DFT results

Q: What does vdW-DF2 give for trigonal LaZn2As2(10-11) in P-3m1, No. 164 (9.7 Å thin film) (remark: doubtful: it includes the strain energy of another functional's geometry)?
A: The γ_surf is 0.5 J m⁻².

Q: What does HISS give for a sheet of BSe in Fmm2 (3 layers) (remark: doubtful)?
A: The me* is 0.29 m0.

Q: What does PBEsol+DMFT give for Ti3RePd10Cu2 in Pmmm?
A: The maximum long-time d-shell magnetic moment in the paramagnetic phase is 0.550 μB, the largest equal-time local magnetic moment of any d shell is 1.660 μB and the quasiparticle mass enhancement factor m*/mb is 1.241.

Q: What does DFT (LDA) give for V2CoNiSi2 in R-3m?
A: The DOS within ~0.4 eV of EF is 0.908 states/eV per atom, the spin polarization near EF is 12.95 % and the maximum site-projected spin moment is 0.805 μB.

Q: What does WC give for a (110) film of PdCd (about 11 Å thick, with Hg for the outermost Cd)?
A: The calculated energy gap is 0.0 eV.

Task: estimate the BEEF-vdW result for a neutral Nb self-interstitial (Nb(i)) in trigonal HfNbInC in P-3m1, No. 164 (32-atom simulation cell).
Answer: DOS within ~0.4 eV of EF 0.436 states/eV per atom

Q: What does DFT-r2SCAN give for orthorhombic FeCo6Ni5(001) in Immm, No. 71 (5.2 Å thin film)?
A: The γ_surf is 2.5 J m⁻².

Task: estimate the LDA+U result for the (11-20) surface of ZnAlAsSe in R3m (8.0 Å film) (remark: doubtful: it includes the strain energy of another functional's geometry).
Answer: γ_surf 0.7 J m⁻²